Calculated properties

Q: What does r2SCAN give for Al$_{2}$C in No. 164?
A: The bare plasma frequency ω$_{pl}$ is 4.41 eV, the rms Fermi velocity ⟨v_F²⟩^(1/2) is 8.24 ×10⁵ m/s, the product of electrical resistivity ρ and carrier mean free path λ is 22.3 ×10⁻¹⁶ Ω m², the smallest principal plasma frequency is 4.27 eV, the max. plasma freq. is 4.66 eV and the resistivity scaling figure of merit ρλ for the best axis is 17.0 ×10⁻¹⁶ Ω m².

Q: What does r2SCAN give for Ni4BP in C2/c?
A: The theoretical band gap E$_{g}$ is 0.00 eV.

Task: estimate the r2SCAN+rVV10 result for ordered InSb$_{0.75}$P$_{0.25}$ in No. 25.
Answer: In 5s contribution to N(E$_{F}$) in states per eV per In atom 0.00, In 5p contribution to N(E$_{F}$) in states per eV per In atom 0.00, Sb 5s contribution to N(E$_{F}$) in states per eV per Sb atom 0.00, Sb 5p contribution to N(E$_{F}$) in states per eV per Sb atom 0.003 and P 3p contribution to N(E$_{F}$) in states per eV per P atom 0.001

Task: estimate the r2SCAN shifted to the HSE06 gap result for BaEr$_{4}$Si$_{5}$O$_{17}$ in No. 11 (remark: 4f levels left out).
Answer: direct absorption edge (α = 1 μm⁻¹) 7.35 eV, theoretical energy difference ΔE (absorption onset minus band gap) 0.70 eV, direct absorption edge (α = 10 μm⁻¹) 7.90 eV, α$_{dir}$(589 nm) 0.00 per μm and ideal solar cell efficiency η (thickness L = 0.5 μm, direct absorption) 0.0 %

Task: estimate the r2SCAN result for SrPd$_{2}$GeSi in No. 107.
Answer: 11 component of the elastic stiffness tensor in Voigt notation 156 GPa, 12 component of the elastic stiffness tensor in Voigt notation 49.9 GPa, 13 component of the elastic stiffness tensor in Voigt notation 71.3 GPa, 33 component of the elastic stiffness tensor in Voigt notation 127 GPa, 44 component of the elastic stiffness tensor in Voigt notation 50.4 GPa and 66 component of the elastic stiffness tensor in Voigt notation 31.2 GPa

Q: What does r2SCAN give for PdInBi in No. 216?
A: The bare plasma frequency ω$_{pl}$ is 6.07 eV, the rms Fermi velocity ⟨v_F²⟩^(1/2) is 9.84 ×10⁵ m/s and the product of electrical resistivity ρ and carrier mean free path λ is 13.4 ×10⁻¹⁶ Ω m².

Q: What does r2SCAN give for TiPd$_{4}$Au$_{2}$ in No. 12?
A: The spectral extent of optical hyperbolicity is 0.00 eV and the mean ε2 over 800–2500 nm (interband only, no Drude term) is 43.

Q: What does r2SCAN give for Ba$_{2}$MgGa$_{3}$Ge$_{4}$ in No. 115?
A: The mean ε2 over 800–2500 nm (interband only, no Drude term) is 19.

Task: estimate the r2SCAN result for Sr$_{5}$Mg$_{4}$In in No. 123.
Answer: 11 component of the elastic stiffness tensor in Voigt notation 31.3 GPa, 12 component of the elastic stiffness tensor in Voigt notation 17.6 GPa, 13 component of the elastic stiffness tensor in Voigt notation 18.2 GPa, 33 component of the elastic stiffness tensor in Voigt notation 30.4 GPa, 44 component of the elastic stiffness tensor in Voigt notation 23.8 GPa and 66 component of the elastic stiffness tensor in Voigt notation 21.5 GPa

Task: estimate the r2SCAN+U result for cubic PuYbRa2O6 in Fm-3m.
Answer: largest spin magnetic moment in an atom-centered sphere 2.77 μB

Q: What does r2SCAN+U give for FeB$_{2}$O$_{4}$ in No. 2?
A: The VB1–VB2 splitting in the spin channel of the VBM is 0.19 eV.

Q: What does r2SCAN give for CaRhSi in No. 14?
A: The main component V$_{zz}$ of the EFG tensor at Ca is 1.14 ×10²¹ V/m², the quadrupole asymmetry parameter for calcium is 0.97, the unsigned quadrupole coupling constant (QCC) of Ca is 1.12 MHz, the highest ν$_{NQR}$(Ca) is 0.216 MHz, the main component V$_{zz}$ of the EFG tensor at Rh is -6.20 ×10²¹ V/m² and the quadrupole asymmetry parameter for rhodium is 0.66.

Q: What does r2SCAN+U+rVV10 give for Mn2Sb3O6Cl in P2/c?
A: The hole mass along the b-axis is 3.6 m₀, the effective mass of holes at 21° to the a-axis is 6.6 m₀ and the m*$_{h}$ (∥ [101]) is 14 m₀.

Q: What does HSE06 give for Li$_{2}$Ti$_{3}$S$_{6}$ in No. 12?
A: The theoretical band gap E$_{g}$ is 0.59 eV.

Task: estimate the r2SCAN+rVV10 shifted to the HSE06 gap result for Na2SeI6 in R-3.
Answer: ordinary index n$_{o}$ at 589 nm (E ⊥ c) 3.49 and refractive index for 589 nm light polarised parallel to the c-axis 3.78

Task: estimate the HSE06 result for CaNp(PO$_{4}$)$_{2}$ in No. 5.
Answer: theoretical band gap E$_{g}$ 3.52 eV

Q: What does r2SCAN give for NiCu in No. 141?
A: The 11 component of the elastic stiffness tensor in Voigt notation is 238 GPa, the 12 component of the elastic stiffness tensor in Voigt notation is 163 GPa, the 13 component of the elastic stiffness tensor in Voigt notation is 163 GPa, the 33 component of the elastic stiffness tensor in Voigt notation is 241 GPa, the 44 component of the elastic stiffness tensor in Voigt notation is 119 GPa and the 66 component of the elastic stiffness tensor in Voigt notation is 108 GPa.

Q: What does r2SCAN+rVV10 give for NaPbBiS3 in P21/m?
A: The electron effective mass along b is 0.20 m₀, the a-axis electron effective mass is 0.21 m₀ and the effective electron mass in the c direction is 8.0 m₀.

Task: estimate the r2SCAN result for TiCoGa in No. 160.
Answer: theoretical band gap E$_{g}$ 0.00 eV

Task: estimate the r2SCAN result for FeNi$_{14}$Al in No. 38.
Answer: bare plasma frequency ω$_{pl}$ 4.98 eV, rms Fermi velocity ⟨v_F²⟩^(1/2) 3.11 ×10⁵ m/s, product of electrical resistivity ρ and carrier mean free path λ 8.86 ×10⁻¹⁶ Ω m², smallest principal plasma frequency 4.55 eV, max. plasma freq. 5.28 eV and resistivity scaling figure of merit ρλ for the best axis 7.12 ×10⁻¹⁶ Ω m²

Task: estimate the r2SCAN result for Mg$_{2}$RhIrO$_{8}$ in No. 65.
Answer: DOS(E$_{F}$) 0.064 per eV per atom

Q: What does r2SCAN give for BaAu$_{3}$GaAl in No. 63?
A: The electronic density of states N(E$_{F}$) with SO coupling is 0.41 per eV per atom.

Q: What does r2SCAN+rVV10 give for C10H10N2O7S2Zn2 in C2/c?
A: The mean Bader charge on nitrogen atoms is -1.36 e, the mean Bader charge on hydrogen atoms is 0.22 e, the mean Bader charge on zinc atoms is 1.35 e, the mean Bader charge on carbon atoms is 0.20 e, the mean Bader charge on oxygen atoms is -1.34 e and the mean Bader charge on sulfur atoms is 2.62 e.

Task: estimate the r2SCAN result for ZnInON in Pmc21.
Answer: average electron effective mass 0.10 m₀